Formula & Space group & Method & Cell volume per atom [A^3/atom] \\
\hline
Ir$_3$RuS$_8$ & R$\bar{3}$, no. 148 & GGA-PBEsol & 15.0 \\
Bi$_8$PbInAl$_2$Sr$_4$ & Pmm2, no. 25 & r²SCAN & 30.6 \\
Ti$_4$CO$_3$ & Pm$\bar{3}$m, no. 221 & r²SCAN & 9.8 \\
AlFeCo$_2$ & I4/mmm, no. 139 & MACE-MPA-0 (machine-learned potential) & 11.7 \\
HgZnMg$_2$Se$_2$Te$_2$ & Amm2, no. 38 & B1WC & 28.6 \\
Cd$_2$Rb$_3$KCl$_4$Br$_4$ & Amm2, no. 38 & PET-OMAD-S+D3(BJ) (machine-learned potential) & 30.6 \\
LiScSe$_2$ & P$\bar{4}$2$_1$m, no. 113 & GGA-PBEsol & 20.4 \\
Ga$_2$Al$_2$N$_3$P & Pm, no. 6 & SevenNet-l3i5 (machine-learned potential) & 13.1 \\